formula  symmetry  case  theory  remark  ²⁹Si isotropic hyperfine coupling constant [MHz]  b(²⁹Si) (A∥ = a + 2b) [MHz]
diamond cubic Si  Fd-3m  N on Si's site next to interstitial O, charge 0, spin 1/2, about C1 symmetry, nucleus: Si with 3 Si at 2.32 to 2.33 Å, with the most spin  PBEsol on HSE06 geometries  the isotropic part lacks core polarization  -164  -47.9
beta-trisilicon tetranitride  -  P_Si-B_Si associate, charge +1, spin 1/2, about C1 symmetry, nucleus: Si with 4 N at 1.71 to 1.82 Å, 1.82 Å from the atom with the most spin  DD-PBE0 on HSE06 geometries  the isotropic part lacks core polarization  26.0  0.29
sinoite (disilicon dinitride oxide)  -  point defect N_O, charge 0, spin 1/2, about Cs symmetry, nucleus: Si with 1 O at 1.62 Å and 3 N at 1.72 to 1.73 Å, 3.14 Å from the atom with the most spin, mean of 2 alike  PBEsol on HSE06 geometries  the isotropic part lacks core polarization  1.98  -0.34
4H-carborundum  -  Hᵢ-Cl_C associate, 4H polytype, charge +1, spin 1/2, on the quasi-cubic site of C, about C1 symmetry, nucleus: Si with 4 C at 1.89 to 1.90 Å and 1 Si at 2.61 Å, 2.61 Å from the atom with the most spin  HSE  the isotropic part lacks core polarization  -26.9  -2.17